{"formula": "rhombohedral PbTh(BO₃)₂", "sg": "R3̄, No. 148", "xc": "hybrid DFT (HSE06)", "calculated E_gap [eV]": 5.45}
{"formula": "FeMo2O7", "sg": "P63/m", "xc": "r²SCAN+U", "highest magnetic moment on any atom [μB]": 3.47, "μ_0M_s [T]": 0.00, "energy by which FM order is favored over the best competing order [meV per magnetic atom]": -1}
{"formula": "orthorhombic V₂BC", "sg": "Cmcm, No. 63", "xc": "DFT (r2SCAN)", "E_f [eV atom⁻¹]": -0.72}
{"formula": "monoclinic NHS₂O₄F₂", "sg": "P2₁, No. 4", "xc": "r²SCAN+D4", "volume per atom [Å^3/atom]": 12.9}
{"formula": "hexagonal URuGa", "sg": "P6̄2m, No. 189", "xc": "DFT (r2SCAN)", "volume per atom [Å^3/atom]": 18.3}
{"formula": "orthorhombic K₂CoMn₂S₄", "sg": "C222, No. 21", "xc": "DFT (r2SCAN)", "E_f [eV atom⁻¹]": -1.13}
{"formula": "tetragonal MgMnPt₂", "sg": "I4/mmm, No. 139", "xc": "DFT (r2SCAN)", "E_f [eV atom⁻¹]": -0.81}
{"formula": "cubic Rb₂FeCl₆", "sg": "Fm3̄m, No. 225", "xc": "r²SCAN+U", "highest magnetic moment on any atom [μB]": 3.78, "μ_0M_s [T]": 0.19, "modulus of the electron spin polarization P(E_F) [%]": 99, "energy by which FM order is favored over the best competing order [meV per magnetic atom]": 12}
{"formula": "monoclinic HgBrCl", "sg": "P2₁/c, No. 14", "xc": "r²SCAN+rVV10", "E_f [eV atom⁻¹]": -0.69}
{"formula": "monoclinic RbLu₂TaO₆", "sg": "P2₁/m, No. 11", "xc": "r²SCAN+rVV10", "volume per atom [Å^3/atom]": 13.3}
{"formula": "orthorhombic LuIrSi", "sg": "Pnma, No. 62", "xc": "DFT (PBE)", "B_0 [GPa]": 157}
{"formula": "orthorhombic Cs₂MgSn", "sg": "Cmcm, No. 63", "xc": "DFT (r2SCAN)", "E_f [eV atom⁻¹]": -0.25}
{"formula": "tetragonal CrCl₂", "sg": "P4/mbm, No. 127", "xc": "DFT (r2SCAN)", "net spin moment [μ_B/atom]": 0.00}
{"formula": "1T-Nb₂CS₂", "xc": "r²SCAN+rVV10", "E_f [eV atom⁻¹]": -1.05}
{"formula": "TlNbO3", "sg": "Ima2", "xc": "DFT (PBEsol)", "E_f [eV atom⁻¹]": -2.16}
{"formula": "rhombohedral Ba₄YMn₃O₁₂", "sg": "R3̄m, No. 166", "xc": "r²SCAN+U", "crystal density [g/cm³]": 5.95, "energy relative to the most stable decomposition products [meV atom⁻¹]": 12, "electronic DOS g(E_F) [per eV per atom]": 0.54}